Computed values

Mg3Y2P4 (magnesium yttrium phosphide) in P-43m
functional: MACE-MPA-0 (machine-learned potential)
longitudinal wave speed c_L in a polycrystal: 5.550 km s⁻¹
transverse acoustic velocity v_T in polycrystalline form: 2.405 km s⁻¹
Debye temperature from elastic constants: 271.6 K

HfZrO4 (hafnium zirconium oxide) in I-4m2, applied [110]–[001] shear of +4.5%
functional: optB88-vdW
E_strained − E_unstrained: 1.976 meV/atom
shear stress: 0.994 GPa

CrTiCN in R3m, -3% biaxial strain parallel to (0001), zero out-of-plane strain
functional: PBEsol
DOS near E_F (about ±0.2 eV): 0.679 states/eV per atom
average Fermi velocity: 2.213 10⁵ m/s
spin polarization near E_F: 39.49 %
E_strained − E_unstrained: 27.91 meV/atom
average in-plane stress (tensile positive): -19.43 GPa

1T-SnSe2 in P-3m1
functional: PBE+D3(BJ)
modulus of rigidity (Hill average): 19.64 GPa
Hill-averaged Young's modulus: 49.48 GPa
single-crystal elastic constant C11: 102.8 GPa
single-crystal elastic constant C12: 28.25 GPa
single-crystal elastic constant C13: 17.79 GPa

Na5AlSe2S2 in P21
functional: LDA
hole conductivity effective mass (directional harmonic mean): 1.546 mₑ

GeSi3O8 in P2/m
functional: GW (G0W0@PBE)
calculated energy gap: 6.36 eV

Pd2SeS3 in Pc, +1.6% biaxial strain parallel to (001), zero out-of-plane strain
functional: TPSS
calculated energy gap: 0.00 eV

Ti-Ga compound Ti5Ga4 in P63/mcm, +1% uniaxial strain parallel to [0001]
functional: PBEsol
DOS near E_F (about ±0.4 eV): 1.052 states/eV per atom
E_strained − E_unstrained: 0.741 meV/atom
σ_uniaxial (tensile > 0): 1.936 GPa